{"formula": "gaseous TaCl3(NEtMe)", "case": "name: trichloro(ethylmethylamido)tantalum", "xc": "ωB97M-V//ωB97X-D3(BJ)", "remark": "a ground state's spin is unsure; spin-contaminated", "Ta 5d share of the extra electron's orbital in the relaxed anion [%]": 73, "Ta 6s share of the extra electron's orbital in the relaxed anion [%]": 17, "Cl 3p share of the extra electron's orbital in the relaxed anion [%]": 5, "root-mean-square radius of the extra electron's orbital in the relaxed anion [Å]": 1.7}
{"formula": "gaseous TaH2F2", "case": "name: difluorodihydridotantalum", "xc": "ωB97M-V//ωB97X-D3(BJ)", "remark": "a ground state's spin is unsure", "Ta 5d share of the extra electron's orbital in the relaxed anion [%]": 77, "Ta 6s share of the extra electron's orbital in the relaxed anion [%]": 20, "root-mean-square radius of the extra electron's orbital in the relaxed anion [Å]": 1.7}